First-principles data

r²SCAN+rVV10 gives Fm-3m Al(110) on Cc Cu2SnS3(010) a shortest distance across of 2.27 Å and an interface dipole of -1.06 eV. r2SCAN meta-GGA gives the TiAl/Si (100) metal-semiconductor junction an interface energy of 0.312 J/m². r²SCAN+rVV10 with HSE06 band edges predicts that Pnma SrCaGe (001) covered by P6_3/mmc LaSeF (0001) has a valence offset (film less substrate) of -2.10 eV and a conduction offset (film less substrate) of -0.510 eV. r²SCAN+rVV10 with HSE06 band edges predicts that R-3m RbNdSe2 (10-14) covered by F-43m CdTe (110) (remark: 4f levels left out) has a valence offset (film less substrate) of 0.334 eV and a conduction offset (film less substrate) of -0.883 eV. r²SCAN+rVV10 with HSE06 band edges predicts that LaOI on SiH (remark: this method failed a lab check: barrier for holes) has a hole barrier from the lower sheet into the upper of 1.42 eV. r2SCAN meta-GGA gives the Ho/InAlP2 (001) metal-semiconductor junction an interface energy of -2.97 J/m². r²SCAN+rVV10 predicts that Pa-3 RuTe2 (100)/F-43m GaSb (110) has a work of separation of 0.964 J/m², a shortest distance across of 2.49 Å and an interface dipole of 0.122 eV. r²SCAN+rVV10 with HSE06 band edges predicts that Fm-3m BaO (100) covered by P4_2/nmc ZrO2 (100), lattice match 2 has a valence offset (film less substrate) of -0.876 eV and a conduction offset (film less substrate) of 1.59 eV. r²SCAN+rVV10 gives F-43m ZnTe (110)/P6_3/mmc Na3As (0001) a work of separation of 0.414 J/m², a shortest distance across of 2.34 Å and an interface dipole of 1.49 eV. r²SCAN+rVV10 with HSE06 band edges gives ML MoSSe (S side down)/Td-MoTe2 (remark: this method failed a lab check: a barrier's change between two contacts, against spectra) an electron barrier of 0.401 eV and a hole barrier of 1.55 eV. r²SCAN+rVV10 with HSE06 band edges predicts that Pm-3m CsPbCl3 (110) covered by Fm-3m PbTe (110) has a valence offset (film less substrate) of 0.673 eV and a conduction offset (film less substrate) of -0.494 eV. r²SCAN+rVV10 predicts that Fm-3m Al (110)/C2/c Y2SiO5 (10-1) (remark: this method failed a lab check: work of separation) has a work of separation of 0.860 J/m². r²SCAN+rVV10 with HSE06 band edges predicts that the Im-3m Na (110)/C2/m Zn2V2O7 (111) interface (remark: this method failed a lab check: a barrier's change between two metals on one substrate) has an electron barrier of 0.353 eV and a hole barrier of 3.10 eV. r²SCAN+rVV10 with HSE06 band edges predicts that a PtS2/MoTeSe heterobilayer (remark: this method failed a lab check: barrier for holes) has a hole barrier from the lower sheet into the upper of 1.11 eV. r²SCAN+rVV10 gives Fm-3m SrO (100)/Fm-3m CaO (100) a work of separation of 0.531 J/m², a shortest distance across of 2.53 Å and an interface dipole of 0.0216 eV. HSE06+SOC gives In0.1875Ga0.8125P/GaAs0.5625P0.4375 on GaAs(001) an electron barrier from the first layer into the second of 0.0546 eV, a hole barrier from the first layer into the second of -0.231 eV, a calculated first layer's gap of 1.85 eV and a calculated second layer's gap of 1.67 eV.